According to HSE06 ΔSCF on r2SCAN+rVV10 geometries, a surface Ti atom (bonded to 5 O, and to O of the adsorbate; 1.5 Å below the adsorbate-free surface's top heavy atom) beside the adsorbed product of the step O-H* + Ti(OEt)4 → O-Ti(OEt)3* + EtOH on hydroxylated anatase TiO2(001), with 4.7 terminal OH per nm² (coverage 0.78 per nm²) (remark: its lab check passed, but had no case like this; the real surface's full reconstruction is left out; its calibration, in a metal, may not carry over; the product may have lower forms; less sure for a transition metal in a compound) has a binding energy Eb of the titanium 2p3/2 level with respect to the vacuum level of the surface without adsorbates (calibrated to one measured line) of 463.67 eV.